* Cl_O defect in melt-quenched amorphous InGaZnO4 (quench rate: 270 K/ps): HISS (remark: a learned potential made the glass; not checked against measurements; some of its traps are shallow in r2SCAN, and may ionise in a larger cell) standard deviation among sites of the thermodynamic charge transition level (+1/-1) 0.20 eV
* AsGa (F-43m, #216), O_As substitutional defect at a 30° Shockley partial with As core, Burgers vector 1/6⟨112⟩, line along ⟨110⟩, glide plane (111), core structure: glide set, with its core atoms paired along the line, one defect per 16.0 Å of line: r²SCAN dNN(O), bulk, q = +1 2.01 angstrom, q_Löwdin(O), bulk, defect charge +1 -0.67 e
* amorphous In-Ga-Zn oxide (In:Ga:Zn = 1:1:4), Zn atom (bonded to 4 O; to 5 O without the defect; 1.99 Å from the defect) at an O vacancy (charge +2; the missing O was bonded to 1 In and 3 Zn; nearest metals Zn at 2.0 Å, Zn at 2.3 Å, In at 2.4 Å, Zn at 2.6 Å and Zn at 3.3 Å): r²SCAN (remark: such values missed their lab check; a learned potential made the glass) zinc-67 quadrupolar coupling C_Q 14.4 MHz, asymmetry parameter of the nuclear quadrupole interaction 0.89
* t-HfO2:Ca (P42/nmc) with 6.25% Ca on the cation sublattice and 3.12% charge-compensating V_O on the O sublattice, coherent with the (001) plane of the polar phase at +2% biaxial strain, in its own most stable orientation, one SQS supercell (Hf30Ca2O62): GGA-PBEsol (remark: the same calculation in r2SCAN+rVV10 missed its lab check; the tetragonal cell is distorted, and is tetragonal only on average) average clamped static dielectric constant 32.9, static κ normal to the film at fixed strain, in-plane fourfold axis 40.4, smallest eigenvalue of the static εr tensor at zero strain change 24.1, intermediate principal value of the clamped static dielectric tensor 31.7, highest principal static relative permittivity at constant strain 43.0
* Si4O5N2 glass, one CO2 molecule, most stable site in a single supercell, center 2.55 Å from the nearest unperturbed host atom, shortest guest–host distance d(C–O) = 2.62 Å, static: r2SCAN+rVV10 (remark: a learned potential made the glass; for the intact gas, which may also react with the glass) atoms-in-molecules (AIM) net molecular charge -0.04 e, bond length (maximum over the molecule's bonds) 1.167 angstrom, maximum atomic displacement of the glass 0.08 angstrom, distortion energy of the glass matrix 0.08 eV
* O vacancy near the interface between monoclinic HfO2(001) and amorphous SiO2, HfO2 on top, within a-SiO2, 6.2 Å beyond interface 1, first shell of 2 Si: TASK (remark: one site in one model; shallow levels aren't counted; includes a wider rearrangement of the stack) thermodynamically stable charge state at EF = E_VBM of monoclinic HfO2 2 e, stable charge state at EF = E_CBM of monoclinic HfO2 0.00 e
* In-Ga-Zn oxide (amorphous, 2:3:1 metal atomic ratio), O atom (neighbours Ga at 1.86 Å (which has 4 O), Ga at 1.91 Å (3 O), In at 2.13 Å (5 O); 2.87 Å from the defect) at an O vacancy (charge +1; the missing O was bonded to 2 Ga and 1 Zn; nearest metals Ga at 1.8 Å, Zn at 2.0 Å, In at 2.5 Å, Ga at 3.0 Å and Zn at 3.2 Å): r²SCAN (remark: not checked against measurements; a learned potential made the glass; it may ionize in a larger cell; this form is never the stable one in HSE06) A_iso(¹⁷O) -100 MHz, ¹⁷O hyperfine principal value (smallest in magnitude) -91.0 MHz, ¹⁷O hyperfine principal value (intermediate in magnitude) -91.0 MHz, principal value of A(¹⁷O) with the largest magnitude -117 MHz
* RhAl (Pm-3m), (110) surface, 16.8 Å slab, relaxed in the 1×1 cell, cut between atomic planes 2.10 Å apart, with Rh and Al outermost on both sides: r²SCAN workfunction 4.9 eV
* surface reaction CH3C_ads → CH2C_ads + H_ads on C54-type TiSi2(131) terminated by both Si and Ti atoms (axis convention a < b < c): optB88-vdW//rev-vdW-DF2 (remark: not checked against measurements) reaction energy with each species adsorbed separately 0.16 eV
* gas-phase reaction of MoBr4 with NH3 giving the oxidative-addition product MoH(NH2)Br4: transition-state theory with Eckart tunneling on PBE0-D3(BJ)//ωB97X-D3(BJ) (remark: the same calculation in ωB97M-V missed its lab check on rates; needs a change of spin, so may be far slower; may be far slower at low pressure) decadic logarithm of the infinite-pressure rate coefficient in cm³ s⁻¹ molecule⁻¹ for the singlet route at 100 °C -35.7, decadic logarithm of the infinite-pressure rate coefficient in cm³ s⁻¹ molecule⁻¹ for the singlet route at 200 °C -31.0, decadic logarithm of the infinite-pressure rate coefficient in cm³ s⁻¹ molecule⁻¹ for the singlet route at 300 °C -27.9, decadic logarithm of the infinite-pressure rate coefficient in cm³ s⁻¹ molecule⁻¹ for the singlet route at 400 °C -25.6
* β-Ga2O3 film (C2/m phase, (001) orientation, free-standing, 8 cation layers), hkl relative to a 12.2 Å × 3.0 Å × 5.8 Å cell, unpassivated: LDA on r2SCAN+rVV10 geometries (remark: not checked against measurements) surface energy γ (mean of both faces) 1.7 J/m2, energy relative to the bulk β (C2/m) phase 247.0 meV per cation, unsigned vacuum potential jump ΔV_vac between opposite faces 0.00 eV
* TaI5* + AlH3* → AlH3I* + TaI4* on Al3Ta(110) (Al termination): RPBE//rev-vdW-DF2 (remark: this method puts whole depositions too far uphill) reaction energy with each species adsorbed separately -1.17 eV